First-principles data

When La on Hf's site next to interstitial H in HfSiO4 [I41/amd] (charge +1, spin 1/2, about C1 symmetry, nucleus: Hf with 8 O at 2.03 to 2.30 Å, 2.08 Å from the atom with the most spin) is calculated with DD-PBE0 on HSE06 geometries (remark: the defect's images may have set the spin's place; the isotropic part lacks core polarization), the ¹⁷⁷Hf isotropic hyperfine parameter a_iso is -18.2 MHz and the ¹⁷⁷Hf anisotropic hyperfine parameter b (A∥ = a + 2b) is -0.62 MHz.
When Mg on Zn's site next to N on O's site in InGaZnO4 [P2/m] (with its cations ordered, on the O site with 2 Ga + 2 Zn neighbours at a mean 1.99 Å, net spin 1 μB at charge +2 and 0 μB at charge +1, in a metastable form at charge +1) is calculated with DD-r2SCAN (remark: one charge is never the lowest (negative U); the pair isn't bound at some charges; such values missed their lab check), the spectral width of the emission at T = 0 K (h⁺ capture, initial q = +1) is 0.54 eV.
When the aqueous cleavage of the Si-O bond of Si(OH)2-O in the ring Si(OH)2O(SiH2O)2 (a cluster model of strained SiO2) by HF with HCl (3 further explicit waters, etchant at 1 mol/L, its parts already together, an alternative to the lowest path found, associative path) is calculated with PBE0-D3(BJ)/SMD//B3LYP-D4 (remark: this method missed its lab check), the ΔG‡ at 25 °C (maximum rise in G from the reactants or any prior minimum) is 65.0 kJ mol⁻¹.
When the band of the rock of NH2 bonded to Hf (one mode per cell) at the reacting site after the step N-HfCl(NH2)2* + NH3 → N-Hf(NH2)3* + HCl (earlier: HfCl4 binds at N-H and loses Cl as HCl, then NH3 replaces the grafted group's Cl with NH2, releasing HCl (twice)) on β-Si3N4(0001) with 6.0 NH2 and 6.0 NH per nm² (1.5 nm² cell) is calculated with r2SCAN+rVV10 (remark: such values missed their lab check in r2SCAN+rVV10; the product may have lower forms; less sure, as it couples to atoms that were held), the wave number (harmonic) is 635 cm^-1.
We ran r2SCAN+rVV10 on amorphous HfO2 with 6.7 OH per nm², after adsorbing 1.7 HCl per nm² (1.20 nm² cell) (remark: a rebuilt layer, which a real surface needn't reach; one patch of a glass that a learned potential made) and found that its mean Bader charge of added H bonded to 1 O is 0.61 e and its mean H-O bond length for added H bonded to 1 O is 0.976 angstrom.
When a single N adatom on Rh(110) is calculated with GGA-PBEsol (remark: not checked against measurements), the adatom binding energy relative to the free atom (negative = bound) is -5.877 eV.
When an O atom (neighbours Zn at 1.95 Å (which has 3 O), Zn at 1.97 Å (4 O), Zn at 2.02 Å (4 O), Zn at 2.02 Å (4 O); 2.99 Å from the defect) at an O vacancy (charge 0; the missing O was bonded to 2 Ga and 1 Zn; nearest metals Ga at 1.5 Å, Ga at 1.5 Å, Zn at 2.1 Å, Zn at 3.0 Å and Zn at 3.4 Å) in amorphous Ga-Zn oxide (Ga:Zn = 1:5) is calculated with r2SCAN with half a core hole (remark: such values missed their lab check; a learned potential made the glass), the O K-edge absorption onset shift relative to the same atom without the defect is -0.24 eV and the O K-edge XANES centroid shift (same atom, with defect minus without) is 0.00 eV.
We ran rev-vdW-DF2 on a stack of two antiparallel CaI2 monolayers slipping from the AbC AcB to the AbC BaC stacking sequence (site order: bottom to top, uppercase = anion) (remark: not checked against measurements; sensitive to the choice of valence shells) and found that its layer-layer binding energy is 10.91 meV/Å^2, its energy barrier to lateral sliding of the layers is 16.66 meV per unit cell, its area-normalized sliding barrier is 0.967 meV/Å^2 and its maximum shear stress along the interlayer sliding path is 191 MPa.
We ran PBEsol ΔSCF on r2SCAN+rVV10 geometries on a surface Ti atom (bonded to F and 4 O, and to O of the adsorbate; 1.8 Å below the adsorbate-free surface's top heavy atom) beside reacted MoO2Cl2 (turned into Cl2FMoO2 (with F from the slab, on F and Ti)) on fluorinated anatase TiO2(101) surface holding 5.2 bridging and 5.2 terminal F per nm² (adsorbed at an areal density of 0.86/nm²) (remark: its lab check passed, but had no case like this; its calibration, in a metal, may not carry over; other products may be lower; less sure, as electrons probably drifted into a level that the hole pulls down; functionals disagree widely; less sure for a transition metal in a compound) and found that its Ti 2p3/2 BE (vs. E_vac of the adsorbate-free surface, one-point calibration to experiment) is 464.84 eV.
We ran PBEsol ΔSCF on HSE06 geometries on an N atom (bonded to 3 Ga at 1.86 to 1.88 Å; 0.0 Å from the defect's centre; 1.0 Å into the Al0.25Ga0.75N from the interface at the N face (000-1) of Al0.25Ga0.75N) at an N dangling bond (backed by three Ga) (charge -1; 1.0 Å into the Al0.25Ga0.75N from the interface at the N face (000-1) of Al0.25Ga0.75N) in a stack of Al2O3 film on the Al0.25Ga0.75N(0001) substrate (remark: atoms' shifts narrowly missed their lab check; one small model of the interface; the glass has partly ordered) and found that its N 1s BE shift vs. the same atom without the defect is -2.39 eV, its ΔEB^initial(N 1s) vs. the same atom without the defect is -1.91 eV and its core-hole screening contribution to the N 1s shift with respect to the same atom in the absence of the defect is -0.48 eV.
We ran HSE on Ir on Pb's site in Pb2ZrTiO6 [R3m] (on the 3a site with 9 O neighbours at a mean 2.77 Å) (remark: a lower state may be missing) and found that its emission FWHM at 300 K for electron capture in charge state 0 is 0.61 eV.
When Mg at the symmetric (11-21)[1-100] tilt GB in Ru (hcp) (replacing Ru, 2.39 solute atoms per nm²) is calculated with r2SCAN + Landauer transport (remark: this method missed its lab check on pure metals' clean boundaries; may not be converged), the solute-induced increase in specific grain boundary resistance is 0.185 fΩ m², the specific resistance is 0.581 fΩ m², the mean electron reflectivity is 47.7 % and the ballistic Landauer conductance per unit area is 0.8206 ×10¹⁵ S/m².